Computed values

An O atom (bonded to 1 In, 1 Ga and 2 Zn; 3.57 Å from the defect) at an O vacancy (charge +2; the missing O was bonded to 1 In, 1 Ga and 2 Zn; nearest metals Zn at 1.6 Å, In at 2.3 Å, Zn at 2.3 Å, Ga at 2.7 Å and In at 3.4 Å) in a-InGaZnO4 (cooling rate 270 K/ps) was studied in r²SCAN (remark: such values missed their lab check; a learned potential made the glass), where its quadrupole coupling C_Q of ¹⁷O equals 3.55 MHz and its field-gradient asymmetry η equals 0.63.

Ir on Si's site in alpha-quartz SiO2 (P3221) (charge -3, spin 1, about C1 symmetry, nucleus: O with 1 Si at 1.56 Å and 1 Ir at 2.18 Å, 2.18 Å from the atom with the most spin) was studied in HSE (remark: the ground state is unsure), where its principal ¹⁷O hyperfine value (smallest in size) equals -46.2 MHz, its principal ¹⁷O hyperfine value (middle in size) equals -51.4 MHz, its principal ¹⁷O hyperfine value (largest in size) equals -76.7 MHz and its core-polarization part of the isotropic ¹⁷O hyperfine coupling equals 8.78 MHz.